α-cristobalite SiO2(101) with 4.9 single silanols per nm², reaction O-H* + Mo(PhEt)2 → O-Mo(PhEt)(PhEt·H)* (Mo(PhEt)2 = bis(ethylbenzene)molybdenum), 1.63 nm² cell, gas at 10 Pa; transition-state theory on ωB97M-V//r²SCAN+rVV10 (remark: r2SCAN+rVV10 missed its lab check on sticking probabilities; a lower path may exist); Arrhenius activation energy Ea with the adsorbed state as initial state, T = 250 °C: 1.67 eV; log10 of the rate constant from the adsorbed state in s⁻¹ at 250 °C: -4.3; log10 of the back-reaction rate constant in s⁻¹ at 250 °C: 2.0; log10(r_fwd / s⁻¹) per site at 250 °C, reverse reaction neglected: -8.7
amorphous HfO2 with 6.7 OH per nm², reaction Hf(NMe2)4 → HfC8H24N4(H)* (in which the surface's O-H bond parts, with what it took from the surface in brackets; Hf(NMe2)4 = tetrakis(dimethylamido)hafnium) at a full inhibitor layer of benzoic acid (bound by PhCOOH + OH* → C7H5O2* + H2O; 5.0 per nm²), 1.19 nm² cell, gas at 10 Pa; transition-state theory on optB88-vdW//r²SCAN+rVV10 (remark: not checked against measurements; a surface atom is drawn up, over an unknown barrier; from a constrained structure, not a true saddle; one patch of a glass that a learned potential made; with estimated vibrations); Arrhenius activation energy Ea with the adsorbed state as initial state, T = 250 °C: 3.86 eV; log10 of the rate constant from the adsorbed state in s⁻¹ at 250 °C: -27.3; log10 of the fraction of impinging molecules that react at 250 °C: -37.7
amorphous Si3N4 at coverages of 4.3 NH2/nm² and 4.3 NH/nm² after conversion of one N-H* site to N-WF5* by WF6 with release of HF, reaction WF5* + H2 → WHF4* + HF, cell footprint 1.16 nm², gas pressure set to 10 Pa; transition-state theory on optB88-vdW//r²SCAN+rVV10 (remark: not checked against measurements; its edge-sharing tetrahedra may be unusually reactive; one patch of a glass that a learned potential made; the precursor's own reaction is doubtful; the slab has a lower form); Arrhenius activation energy Ea with the adsorbed state as initial state, T = 250 °C: 1.36 eV; log10 of the rate constant from the adsorbed state in s⁻¹ at 250 °C: -1.2; log10 of the back-reaction rate constant in s⁻¹ at 250 °C: 10.8; Arrhenius activation energy of the gaseous product's desorption step, 250 °C: 0.59 eV; log10 of the desorption rate constant of the gaseous product in s⁻¹ at 250 °C: 9.3; log10 of the fraction of impinging molecules that react at 250 °C: -15.4
bare TiN(100), reaction MoCl5 → MoCl4* + Cl* at a full inhibitor layer of diethyl disulfide (bound by Et2S2 → 2 C2H5S*; 2.8 per nm²), 1.78 nm² cell, gas at 10 Pa; transition-state theory on rev-vdW-DF2//r²SCAN+rVV10 (remark: not checked against measurements; from a constrained structure, not a true saddle; its electronic state is in doubt; the adsorbed precursor is ionized, so this holds only at about one per cell; the top may be a constrained point on the way into the layer; with estimated vibrations); Arrhenius activation energy Ea with the adsorbed state as initial state, T = 400 °C: 0.69 eV; log10 of the rate constant from the adsorbed state in s⁻¹ at 400 °C: 7.0; log10(r_fwd / s⁻¹) per site at 400 °C, reverse reaction neglected: 1.9